At the DFT (r2SCAN) level, an interstitial hydrogen atom in zinc-blende GaP (charge +1) (remark: rough, as an atom is too loosely held to be harmonic) shows a k$_{stretch}$(H–P) for the nearest P of 17.8 eV/Å², a k$_{stretch}$(H–Ga) for the nearest Ga of 0.8 eV/Å², a H–Ga stretching force constant for the 2nd to 4th nearest Ga atoms of 0.2 eV/Å² and a H–P stretching force constant for the 2nd to 3rd nearest P atoms of 0.5 eV/Å².